amorphous SiO2 with 4.1×10¹⁴ F atoms/cm², ligand transfer F* + HI → I* + HF, which hands I to a top Si atom (originally bonded to 3 O and 1 F), surface unit cell of 1.45 nm² by rev-vdW-DF2//r2SCAN+rVV10 (remark: not checked against measurements; one patch of a glass that a learned potential made; the surface is metastable, as it has a lower form) -> adsorption energy of the reactant in the initial state, negative when bound -0.21 eV, energy of the separated products relative to the separated reactants 0.74 eV, reaction energy to the adsorbed products, referenced to the separated reactants, excluding desorption 0.59 eV, ΔE_des of the gaseous product 0.15 eV